r²SCAN+rVV10 predicts that adsorbed CF3COOH on β-Si3N4(0001) with surface densities of 6.0 nm⁻² NH2 and 6.0 nm⁻² NH (coverage 0.67 per nm², reacted: split into C2O2F3 (unbound) and H (on N), 1 O-H bond opened) has a dispersion component of the adsorption energy from the nonlocal correlation functional of -0.29 eV.
r²SCAN+rVV10 gives the SiH3 adsorption complex on clean Rh(111) (coverage 1.01 per nm², reacted: split into SiH (on Rh) and 2 × H (on Rh), 2 Si-H bonds opened) a dispersion component of the adsorption energy from the nonlocal correlation functional of -0.30 eV.